Calculations on Ag on In's site in bixbyite In2O3 [Ia-3] (on the In site with 6 O neighbours at a mean 2.19 Å, net spin 0 μB at charge 0 and 1 μB at charge -1) with DFT-HSE06 (remark: such values missed their lab check) yield a reorganization energy in charge state 0, from the optimized geometry of charge state -1 of 0.96 eV, an electron–phonon coupling strength (Huang–Rhys factor) in charge state 0, from the geometry of charge state -1 of 20, an effective vibrational quantum ħΩ at charge 0 along the generalized coordinate Q between charge states 0 and -1 of 42 meV, a reorganization energy in charge state -1, from the optimized geometry of charge state 0 of 1.08 eV, an electron–phonon coupling strength (Huang–Rhys factor) in charge state -1, from the geometry of charge state 0 of 25 and an effective vibrational quantum ħΩ at charge -1 along the generalized coordinate Q between charge states 0 and -1 of 39 meV. With DD-r2SCAN, we obtain for an In-for-Hf substitution (InHf) in o-HfO2 [No. 29] (net spin moment: 0 μB for charge -1, 1 μB for charge -2) (remark: one charge is never the lowest (negative U); such values missed their lab check) a reorganization energy in charge state -1, from the optimized geometry of charge state -2 of 1.36 eV, an electron–phonon coupling strength (Huang–Rhys factor) in charge state -1, from the geometry of charge state -2 of 28, an effective vibrational quantum ħΩ at charge -1 along the generalized coordinate Q between charge states -1 and -2 of 43 meV, an effective vibrational quantum ħΩ at charge -2 along the generalized coordinate Q between charge states -1 and -2 of 32 meV and an emission bandwidth at 0 K for hole capture by a center of charge -2 of 0.61 eV. With DFT-HSE06, we obtain for a Nb-for-Ge substitution (NbGe) in Ge4SeS3 [No. 2] (ordered alloy, Wyckoff position 2i, coordinated by 3 S at an average distance of 2.44 Å) (remark: unreliable, as a larger cell changes the relaxation energy greatly) a dFC (electron capture, initial charge state +1) of 0.44 eV and an average phonon energy ⟨ħω⟩ for electron trapping at a defect of charge +1 of 19 meV. Calculations on a P-for-Si substitution next to a Ge-for-Si substitution (PSi–GeSi) in β-Si3N4 (M_tot = 0 μ_B at q = -1, M_tot = 1 μ_B at q = -2, metastable state at q = -2) with DFT-HSE06 (remark: it has rearranged away from the named sites; one charge is never the lowest (negative U); from an extrapolated curve; such values missed their lab check) yield a reorganization energy in charge state -2, from the optimized geometry of charge state -1 of 1.18 eV and an electron–phonon coupling strength (Huang–Rhys factor) in charge state -2, from the geometry of charge state -1 of 27. Calculations on an O vacancy (VO) in cubic Sc2O3 (net spin moment: 0 μB for charge +2, 1 μB for charge +1) with DFT-HSE06 (remark: such values missed their lab check) yield a reorganization energy in charge state +2, from the optimized geometry of charge state +1 of 1.14 eV, an electron–phonon coupling strength (Huang–Rhys factor) in charge state +2, from the geometry of charge state +1 of 24, an effective vibrational quantum ħΩ at charge +2 along the generalized coordinate Q between charge states +2 and +1 of 41 meV, a reorganization energy in charge state +1, from the optimized geometry of charge state +2 of 1.14 eV, an electron–phonon coupling strength (Huang–Rhys factor) in charge state +1, from the geometry of charge state +2 of 23 and an effective vibrational quantum ħΩ at charge +1 along the generalized coordinate Q between charge states +2 and +1 of 43 meV. With DD-r2SCAN, we obtain for a Pd-for-Al substitution (PdAl) in wurtzite AlN (net spin moment: 3 μB for charge 0, 2 μB for charge -1) (remark: such values missed their lab check) a reorganization energy in charge state 0, from the optimized geometry of charge state -1 of 0.58 eV, an electron–phonon coupling strength (Huang–Rhys factor) in charge state 0, from the geometry of charge state -1 of 8.0, an effective vibrational quantum ħΩ at charge 0 along the generalized coordinate Q between charge states 0 and -1 of 61 meV, a reorganization energy in charge state -1, from the optimized geometry of charge state 0 of 0.61 eV, an electron–phonon coupling strength (Huang–Rhys factor) in charge state -1, from the geometry of charge state 0 of 8.4 and an effective vibrational quantum ħΩ at charge -1 along the generalized coordinate Q between charge states 0 and -1 of 61 meV. Calculations on interstitial Si in diamond cubic Si [Fd-3m] (net spin 0 μB at charge +2 and 1 μB at charge +1) with DFT-HSE06 (remark: one charge is never the lowest (negative U); from an extrapolated curve; such values missed their lab check) yield a reorganization energy in charge state +1, from the optimized geometry of charge state +2 of 0.22 eV and an electron–phonon coupling strength (Huang–Rhys factor) in charge state +1, from the geometry of charge state +2 of 12. With DD-r2SCAN, we obtain for a F-for-O substitution (FO) in α-quartz GeO2 (net spin moment: 0 μB for charge +1, 1 μB for charge 0) (remark: one charge is never the lowest (negative U); from an extrapolated curve; such values missed their lab check) a reorganization energy in charge state 0, from the optimized geometry of charge state +1 of 2.32 eV. Calculations on a C self-interstitial next to a S-for-C substitution (C(i)–S(C)) in 4H-SiC [No. 186] (quasi-cubic (k) C site, total magnetic moment 1 μB for q = +3 and 0 μB for q = +2, metastable configuration for q = +2) with DFT-r2SCAN (remark: the pair isn't bound at some charges; such values missed their lab check) yield a reorganization energy in charge state +3, from the optimized geometry of charge state +2 of 0.78 eV, an electron–phonon coupling strength (Huang–Rhys factor) in charge state +3, from the geometry of charge state +2 of 20, an effective vibrational quantum ħΩ at charge +3 along the generalized coordinate Q between charge states +3 and +2 of 35 meV, a reorganization energy in charge state +2, from the optimized geometry of charge state +3 of 0.69 eV, an electron–phonon coupling strength (Huang–Rhys factor) in charge state +2, from the geometry of charge state +3 of 12 and an effective vibrational quantum ħΩ at charge +2 along the generalized coordinate Q between charge states +3 and +2 of 51 meV. Calculations on a Ga vacancy next to a N-for-O substitution (VGa–NO) in β-Ga2O3 [No. 12] (Ga site with 4 O neighbours at a mean 1.84 Å and O site with 3 Ga neighbours at a mean 1.87 Å, magnetic moment 1 μ_B at q = -1 and 0 μ_B at q = -2, metastable configuration at q = -1) with DFT-r2SCAN (remark: one charge is never the lowest (negative U); from an extrapolated curve; such values missed their lab check) yield a reorganization energy in charge state -1, from the optimized geometry of charge state -2 of 1.13 eV and an electron–phonon coupling strength (Huang–Rhys factor) in charge state -1, from the geometry of charge state -2 of 33. Calculations on a C-for-O substitution (CO) in cassiterite (SnO2) (M_tot = 0 μ_B at q = +4, M_tot = 1 μ_B at q = +3, metastable state at q = +3) with HISS (remark: it has rearranged away from the named sites; one charge is never the lowest (negative U); the same atoms are lower as another defect; an unsure charge correction; from an extrapolated curve; such values missed their lab check) yield a reorganization energy in charge state +3, from the optimized geometry of charge state +4 of 0.96 eV and an electron–phonon coupling strength (Huang–Rhys factor) in charge state +3, from the geometry of charge state +4 of 30. With HISS, we obtain for Si on Y's site in cubic Y2O3 [Ia-3] (on the Y site with 6 O neighbours at a mean 2.28 Å, net spin 1 μB at charge 0 and 0 μB at charge -1, in a metastable form at charge -1) (remark: one charge is never the lowest (negative U); a lower electronic state was found; such values missed their lab check) a reorganization energy in charge state 0, from the optimized geometry of charge state -1 of 0.98 eV, an electron–phonon coupling strength (Huang–Rhys factor) in charge state 0, from the geometry of charge state -1 of 27, an effective vibrational quantum ħΩ at charge 0 along the generalized coordinate Q between charge states 0 and -1 of 30 meV, a reorganization energy in charge state -1, from the optimized geometry of charge state 0 of 0.77 eV, an electron–phonon coupling strength (Huang–Rhys factor) in charge state -1, from the geometry of charge state 0 of 20 and an effective vibrational quantum ħΩ at charge -1 along the generalized coordinate Q between charge states 0 and -1 of 29 meV. With DFT-r2SCAN, we obtain for Ni at an interstitial site (Ni(i)) in corundum (Al2O3) (net spin moment: 1 μB for charge -1, 0 μB for charge -2) (remark: one charge is never the lowest (negative U); from an extrapolated curve; such values missed their lab check) a reorganization energy in charge state -2, from the optimized geometry of charge state -1 of 1.89 eV. Calculations on a C-for-O substitution (CO) in monoclinic ZrO2 (3-coordinate O site, mean O–Zr bond length 2.09 Å, spin-only moments 1 μB (charge +5) and 0 μB (charge +4), charge +4 in a higher-lying local minimum) with HISS (remark: it has rearranged away from the named sites; one charge is never the lowest (negative U); such values missed their lab check) yield a reorganization energy in charge state +5, from the optimized geometry of charge state +4 of 1.87 eV, an electron–phonon coupling strength (Huang–Rhys factor) in charge state +5, from the geometry of charge state +4 of 56, an effective vibrational quantum ħΩ at charge +5 along the generalized coordinate Q between charge states +5 and +4 of 30 meV, a reorganization energy in charge state +4, from the optimized geometry of charge state +5 of 1.90 eV, an electron–phonon coupling strength (Huang–Rhys factor) in charge state +4, from the geometry of charge state +5 of 40 and an effective vibrational quantum ħΩ at charge +4 along the generalized coordinate Q between charge states +5 and +4 of 44 meV. Calculations on a Ga vacancy next to a W-for-In substitution (VGa–WIn) in InGaZnO4 [No. 10] (ordered cation arrangement, at the In site with 6 O nearest neighbours, mean distance 2.19 Å, net magnetization 1 μB in charge state +1 and 0 μB in charge state 0, metastable structure in charge state +1) with HISS (remark: the same atoms are lower as another defect; such values missed their lab check) yield a reorganization energy in charge state +1, from the optimized geometry of charge state 0 of 1.15 eV, an electron–phonon coupling strength (Huang–Rhys factor) in charge state +1, from the geometry of charge state 0 of 51, an effective vibrational quantum ħΩ at charge +1 along the generalized coordinate Q between charge states +1 and 0 of 19 meV, a reorganization energy in charge state 0, from the optimized geometry of charge state +1 of 1.43 eV, an electron–phonon coupling strength (Huang–Rhys factor) in charge state 0, from the geometry of charge state +1 of 53 and an effective vibrational quantum ħΩ at charge 0 along the generalized coordinate Q between charge states +1 and 0 of 24 meV. Calculations on Co on Ti's site in tetragonal SrTiO3 [I4/mcm] (net spin 4 μB at charge -1 and 3 μB at charge -2) with DFT-r2SCAN (remark: the spin is unsure; a lower electronic state was found; depends on the cell's size; may include a distortion of the host itself; such values missed their lab check) yield a reorganization energy in charge state -1, from the optimized geometry of charge state -2 of 0.71 eV, an electron–phonon coupling strength (Huang–Rhys factor) in charge state -1, from the geometry of charge state -2 of 15, an effective vibrational quantum ħΩ at charge -1 along the generalized coordinate Q between charge states -1 and -2 of 34 meV, a reorganization energy in charge state -2, from the optimized geometry of charge state -1 of 0.78 eV, an electron–phonon coupling strength (Huang–Rhys factor) in charge state -2, from the geometry of charge state -1 of 16 and an effective vibrational quantum ħΩ at charge -2 along the generalized coordinate Q between charge states -1 and -2 of 37 meV. Calculations on a substitutional Cl atom (ClC) in cubic diamond (C) (net spin moment: 1 μB for charge +2, 2 μB for charge +1) with DFT-r2SCAN (remark: the spin is unsure; such values missed their lab check) yield a reorganization energy in charge state +2, from the optimized geometry of charge state +1 of 0.46 eV, an electron–phonon coupling strength (Huang–Rhys factor) in charge state +2, from the geometry of charge state +1 of 6.0, an effective vibrational quantum ħΩ at charge +2 along the generalized coordinate Q between charge states +2 and +1 of 76 meV, a reorganization energy in charge state +1, from the optimized geometry of charge state +2 of 0.54 eV, an electron–phonon coupling strength (Huang–Rhys factor) in charge state +1, from the geometry of charge state +2 of 7.5 and an effective vibrational quantum ħΩ at charge +1 along the generalized coordinate Q between charge states +2 and +1 of 72 meV. Calculations on Mg on Ga's site next to Zn on Ga's site in wurtzite GaN [P63mc] (net spin 2 μB at charge 0 and 1 μB at charge -1) with DD-r2SCAN (remark: from an extrapolated curve; such values missed their lab check) yield a reorganization energy in charge state 0, from the optimized geometry of charge state -1 of 0.18 eV and an electron–phonon coupling strength (Huang–Rhys factor) in charge state 0, from the geometry of charge state -1 of 3.4. With DD-r2SCAN, we obtain for a Hg-for-Mg substitution (HgMg) in MgO [No. 225] (net spin moment: 1 μB for charge -1, 0 μB for charge -2) (remark: such values missed their lab check) a reorganization energy in charge state -1, from the optimized geometry of charge state -2 of 1.24 eV, an electron–phonon coupling strength (Huang–Rhys factor) in charge state -1, from the geometry of charge state -2 of 17, an effective vibrational quantum ħΩ at charge -1 along the generalized coordinate Q between charge states -1 and -2 of 65 meV, a reorganization energy in charge state -2, from the optimized geometry of charge state -1 of 1.19 eV, an electron–phonon coupling strength (Huang–Rhys factor) in charge state -2, from the geometry of charge state -1 of 16 and an effective vibrational quantum ħΩ at charge -2 along the generalized coordinate Q between charge states -1 and -2 of 65 meV. Calculations on a Ge-for-La substitution (GeLa) in hexagonal La2O3 [No. 164] (net spin moment: 0 μB for charge -1, 1 μB for charge -2) with DFT-HSE06 (remark: one charge is never the lowest (negative U); such values missed their lab check) yield a reorganization energy in charge state -1, from the optimized geometry of charge state -2 of 1.96 eV. With HISS, we obtain for Sc on Ti's site in anatase TiO2 [I41/amd] (net spin 1 μB at charge 0 and 0 μB at charge -1) (remark: the same atoms are lower as another defect; such values missed their lab check) a reorganization energy in charge state 0, from the optimized geometry of charge state -1 of 1.54 eV, an electron–phonon coupling strength (Huang–Rhys factor) in charge state 0, from the geometry of charge state -1 of 34, an effective vibrational quantum ħΩ at charge 0 along the generalized coordinate Q between charge states 0 and -1 of 41 meV, a reorganization energy in charge state -1, from the optimized geometry of charge state 0 of 1.68 eV, an electron–phonon coupling strength (Huang–Rhys factor) in charge state -1, from the geometry of charge state 0 of 35 and an effective vibrational quantum ħΩ at charge -1 along the generalized coordinate Q between charge states 0 and -1 of 44 meV. Calculations on H at an interstitial site next to a C-for-Si substitution (H(i)–C(Si)) in α-quartz SiO2 (M_tot = 0 μ_B at q = +1, M_tot = 1 μ_B at q = 0, metastable state at q = 0) with HISS (remark: one charge is never the lowest (negative U); such values missed their lab check) yield a reorganization energy in charge state +1, from the optimized geometry of charge state 0 of 2.92 eV and a reorganization energy in charge state 0, from the optimized geometry of charge state +1 of 2.11 eV. Calculations on a vacancy next to a substitutional B atom (VGe–BGe) in diamond-cubic Ge [No. 227] (net spin moment: 1 μB for charge -2, 0 μB for charge -3) with DFT-HSE06 (remark: the pair isn't bound at some charges; less sure for a partly filled level; depends on the cell's size; such values missed their lab check) yield a reorganization energy in charge state -2, from the optimized geometry of charge state -3 of 0.05 eV, an electron–phonon coupling strength (Huang–Rhys factor) in charge state -2, from the geometry of charge state -3 of 4.4, an effective vibrational quantum ħΩ at charge -2 along the generalized coordinate Q between charge states -2 and -3 of 12 meV, a reorganization energy in charge state -3, from the optimized geometry of charge state -2 of 0.06 eV, an electron–phonon coupling strength (Huang–Rhys factor) in charge state -3, from the geometry of charge state -2 of 4.6 and an effective vibrational quantum ħΩ at charge -3 along the generalized coordinate Q between charge states -2 and -3 of 13 meV. Calculations on a Ti-for-Zn substitution (TiZn) in zinc-blende ZnS (net spin moment: 1 μB for charge +1, 2 μB for charge 0) with DD-r2SCAN (remark: such values missed their lab check) yield a reorganization energy in charge state +1, from the optimized geometry of charge state 0 of 0.41 eV, an electron–phonon coupling strength (Huang–Rhys factor) in charge state +1, from the geometry of charge state 0 of 12, an effective vibrational quantum ħΩ at charge +1 along the generalized coordinate Q between charge states +1 and 0 of 31 meV, a reorganization energy in charge state 0, from the optimized geometry of charge state +1 of 0.40 eV, an electron–phonon coupling strength (Huang–Rhys factor) in charge state 0, from the geometry of charge state +1 of 12 and an effective vibrational quantum ħΩ at charge 0 along the generalized coordinate Q between charge states +1 and 0 of 31 meV. Calculations on Mg on Al's site in rhombohedral LaAlO3 [R-3c] (net spin 3 μB at charge +2 and 2 μB at charge +1) with DFT-HSE06 (remark: from an extrapolated curve; such values missed their lab check) yield a reorganization energy in charge state +2, from the optimized geometry of charge state +1 of 0.93 eV and an electron–phonon coupling strength (Huang–Rhys factor) in charge state +2, from the geometry of charge state +1 of 27. Calculations on a C-for-O substitution (CO) in B4 ZnO (net spin moment: 0 μB for charge +4, 1 μB for charge +3) with DFT-r2SCAN (remark: the same atoms are lower as another defect; one charge is never the lowest (negative U); an unsure charge correction; such values missed their lab check) yield a reorganization energy in charge state +4, from the optimized geometry of charge state +3 of 0.99 eV, an electron–phonon coupling strength (Huang–Rhys factor) in charge state +4, from the geometry of charge state +3 of 57, an effective vibrational quantum ħΩ at charge +4 along the generalized coordinate Q between charge states +4 and +3 of 15 meV and an effective vibrational quantum ħΩ at charge +3 along the generalized coordinate Q between charge states +4 and +3 of 15 meV. Calculations on an O vacancy next to a Sc-for-Hf substitution (VO–ScHf) in HfZrO4 [No. 7] (at an O site coordinated by 2 Hf and 2 Zr (mean distance 2.19 Å), magnetic moment 0 μB in charge state -1 and 1 μB in charge state -2) with DFT-r2SCAN (remark: the pair isn't bound at some charges; such values missed their lab check) yield a reorganization energy in charge state -1, from the optimized geometry of charge state -2 of 0.73 eV, an electron–phonon coupling strength (Huang–Rhys factor) in charge state -1, from the geometry of charge state -2 of 17, an effective vibrational quantum ħΩ at charge -1 along the generalized coordinate Q between charge states -1 and -2 of 32 meV and an effective vibrational quantum ħΩ at charge -2 along the generalized coordinate Q between charge states -1 and -2 of 29 meV.